Formula  Case  Functional  Remark  Result
interstitial C at the Al3Sc(111)/N-terminated WC-type TaN(0001) interface  one solute atom per 0.87 nm², matched at 1:4 surface cells, rotated by 0°, TaN strained by -1.6% and -1.6%  PBEsol  not checked against measurements; an idealized interface, with no sites tried inside the TaN  most negative segregation energy from an interstitial site in bulk Al3Sc (negative if segregation is favoured) 0.23 eV
O_i at the Al3Sc(111)/Ru(0001) CSL interface  most stable interstitial site, one solute atom per 0.87 nm², matched at 3:13 surface cells, rotated by 16.1°, Ru strained by 2.7% and 2.7%  r2SCAN  not checked against measurements; an idealized interface, with no sites tried inside the Ru  segregation energy from the Al3Sc lattice interior, interstitial reference site (negative = stable segregation) -0.55 eV